Formula & Symmetry & Case & Functional & Remark & Energy of substitution [eV] \\
\hline
Ti$_2$Si$_2$MoC$_5$ & R3m & Ga$_{\mathrm{Si}}$ center (site 2 of 2), 1 out of 8 & MACE-MPA-0 (machine-learned potential) & - & 1.48 \\
A15 Mo3Al & Pm-3n & Ti substituting for Mo, 1 in 24 & PBEsol & - & -0.35 \\
chalcopyrite AgAlS$_{2}$ & I-42d, tetragonal & substitutional Er impurity at the Ag site, sublattice concentration 1/8 & PET-OMat-S (machine-learned potential) & - & -0.60 \\
BiZnPd$_5$ & P4/mmm & P$_{\mathrm{Bi}}$ center, 1 out of 4 & r²SCAN & - & -0.22 \\
Ta2CrB6 & P6/mmm & C substituting for B (site 1 of 2), 1 in 24 & r²SCAN & - & 2.98 \\
ordered In$_{0.5}$Ga$_{0.5}$Se$_{0.5}$Te$_{0.5}$ & - & Mg$_{\mathrm{In}}$ center in a sheet, 1 out of 9 & r²SCAN & doubtful & 0.09 \\
AlLi$_2$BS$_4$ & I$\bar{4}$ & Be$_{\mathrm{B}}$ center, 1 out of 8 & r²SCAN & - & 0.31 \\
ordered Cd$_{0.5}$Zn$_{0.5}$Te & P$\bar{4}$m2 & Hg$_{\mathrm{Zn}}$ center, 1 out of 8 & PET-OMat-S (machine-learned potential) & - & 0.64 \\
BiTlLi$_2$Cl$_6$ & R$\bar{3}$ & Zn$_{\mathrm{Li}}$ center, 1 out of 6 & HSE06 & doubtful: it includes the strain energy of another functional's geometry & 2.88 \\
Na$_2$KBO$_3$ & Pmmn & Ag$_{\mathrm{Na}}$ center, 1 out of 8 & r2SCAN+D4 & - & 2.98 \\
zinc-blende ZnS & F-43m & Pd substituting for Zn, 1 in 16 & MS0 & doubtful: it includes the strain energy of another functional's geometry & 2.80 \\
AgNCO & R$\bar{3}$ & Co$_{\mathrm{Ag}}$ center, 1 out of 6 & vdW-DF-cx & doubtful: it includes the strain energy of another functional's geometry & 0.70 \\
stannite Cu2CdSnS4 & I-42m & I substituting for S, 1 in 16 & r²SCAN & - & 1.40 \\
SnCdCu$_2$Te$_4$ & I$\bar{4}$2m & P$_{\mathrm{Cd}}$ center, 1 out of 4 & SevenNet-0 (machine-learned potential) & - & 1.66 \\
ordered Si$_{0.5}$Ge$_{0.125}$Sn$_{0.375}$ & Pmm2 & Ga$_{\mathrm{Si}}$ center (site 3 of 3), 1 out of 16 & PBEsol & - & -0.06 \\
TiGe$_3$O$_8$ & Pmmm & Ga$_{\mathrm{Ge}}$ center (site 2 of 3), 1 out of 9 & optPBE-vdW & doubtful: it includes the strain energy of another functional's geometry & 0.93 \\
In4GaP3Sb2 & F222 & Bi substituting for Sb, 1 in 6 & r2SCAN+SOC & doubtful: it includes the strain energy of another functional's geometry & 0.56 \\
ordered Pb$_2$SnSe$_{2.5}$Te$_{0.5}$ & P3m1 & Sb$_{\mathrm{Pb}}$ center (site 1 of 4), 1 out of 12 & PBEsol & - & 1.04 \\
ordered Hg$_{0.5}$Zn$_{0.5}$S$_{0.5}$Se$_{0.5}$ & Cm & Te$_{\mathrm{S}}$ center (next to 1 Hg and 3 Zn), 1 out of 9 & HSE06 & - & 0.24 \\
PtCs$_3$H$_5$ & P4/mbm & Rb$_{\mathrm{Cs}}$ center (14-fold site), 1 out of 12 & rSCAN & doubtful: it includes the strain energy of another functional's geometry & 0.16 \\
AgCo$_2$Sc$_5$ & Fmmm & Cd$_{\mathrm{Ag}}$ center, 1 out of 4 & r2SCAN+SOC & doubtful: it includes the strain energy of another functional's geometry & 0.06 \\
PdRh$_3$ & P4/mmm & Ir$_{\mathrm{Rh}}$ center (next to 12 Rh), 1 out of 24 & r²SCAN & - & -0.17 \\
Zr$_2$Hf$_3$Ge$_3$ & P6$_3$/mcm & Ti$_{\mathrm{Zr}}$ center, 1 out of 8 & HSE06 & - & 0.00 \\
pyrite-type GeN$_2$ & Pa$\bar{3}$ & Si$_{\mathrm{N}}$ center, 1 out of 16 & mBEEF & doubtful: it includes the strain energy of another functional's geometry & 3.83 \\
CuMgCa & P2$_1$/c & Sn$_{\mathrm{Mg}}$ center, 1 out of 8 & HSE06 & - & -1.07 \\
SrNbNO2 & P4mm & As substituting for N, 1 in 8 & PBEsol & - & 2.43 \\
CaNi2Ga & C2/m & Ti substituting for Ca (20-fold site), 1 in 9 & LDA & doubtful: it includes the strain energy of another functional's geometry & 1.25 \\
OsClBr3 & Cc & Nb substituting for Os, 1 in 6 & r2SCAN+rVV10 & - & -4.56 \\
Ga$_5$InN$_5$Sb & P3m1 & As$_{\mathrm{N}}$ center (site 3 of 5), 1 out of 15 & PBEsol & - & 1.17 \\
Ni$_5$ZrSi & P4/mmm & Pt$_{\mathrm{Ni}}$ center (12-fold site), 1 out of 20 & r²SCAN & - & -0.95 \\
PdScY & P31m & In$_{\mathrm{Sc}}$ center, 1 out of 9 & r2SCAN+SOC & doubtful: it includes the strain energy of another functional's geometry & -0.95 \\
ordered MoAs$_{0.5}$P$_{0.5}$ & P$\bar{6}$m2 & W$_{\mathrm{Mo}}$ center, 1 out of 18 & PBEsol & - & 0.58 \\